According to DFT-r2SCAN, a Ga atom (bonded to 4 O at 1.82 to 1.87 Å) (the highest in coupling of 3 such) in a-InGaZnO4 at a low density of 5.53 g/cm³ (defect-free, quenched sample 1) (remark: such values missed their lab check; a learned potential made the glass) has a ⁷¹Ga QCC (C_Q) of 17.1 MHz and an asymmetry parameter of the nuclear quadrupole interaction of 0.61.
According to r2SCAN+rVV10, an isolated slab with 4 metal-atom layers built from bulk P42/nmc HfO2 in the (110) orientation (indexed on a 3.6 × 3.6 × 5.2 Å cell, with 2 H2O taken up on each face per 26 Å² cell) (remark: not checked against measurements) has a separation of cation layers 1 and 2 (layer 1 outermost, mean of the two faces) of 2.522 Å and a separation of cation layers 2 and 3 (layer 1 outermost, mean of the two faces) of 2.511 Å.
According to PBEsol ΔSCF on r2SCAN geometries, P on N's site next to interstitial F in wurtzite GaN [P63mc] (charge +3, atom: Ga with 2 N at 1.83 to 1.85 Å and 1 P at 2.15 Å, 2.2 Å from the defect) (remark: such values missed their lab check, which had only other elements) has a Ga 2p core-level shift relative to the perfect crystal of 1.62 eV.
At the rev-vdW-DF2 level, the reaction Mo(PhEt)2* → Mo(cyclo[C(CHCH3)CHCHCHCHCH])(PhEt)* + H* on Mo(321) (PhEt: ethylbenzene) (remark: this method puts whole depositions too far uphill; close to its periodic image, so may depend on the cell's size) shows a ΔE of reaction with adsorbates at infinite separation of -0.76 eV.